Simulation summary

compound & symmetry & case & method & remark & calculated smallest direct gap [eV] \\
\hline
BrCl$_3$O$_4$Pb$_4$Sr$_2$ & P1, No. 1 & (001) in-plane biaxial strain of -3% & r2SCAN+rVV10 & - & 2.615 \\
zinc indium aluminum sulfide (Zn$_3$InAlS$_6$) & R3, No. 146 & - & r2SCAN & - & 2.544 \\
Cl$_5$HSi$_2$ & P2$_1$/c, No. 14 & +3.6% strain applied along the [001] axis & HSE06+D3 & - & 6.202 \\
Ba2Si3O8 & P21 & -0.75% biaxial strain in the (001) plane & PBEsol+D3(BJ) & - & 4.732 \\
Al$_2$As$_2$Ga$_3$P$_3$ & R3m, No. 160 & at the lattice parameters of In$_3$Al$_2$P$_3$As$_2$ & PBEsol & - & 0.430 \\
K2Te5 & C2/m & - & LDA & doubtful: the gap is so narrow that the bands may be crossed or inverted & 0.347 \\
C2H8ClNOSn & P-1 & - & HSE06+D3(BJ) & - & 4.889 \\
C$_5$H$_5$Cl$_3$Ti & P2$_1$/m, No. 11 & P = 0.5 GPa & DD-RSH-CAM & - & 5.544 \\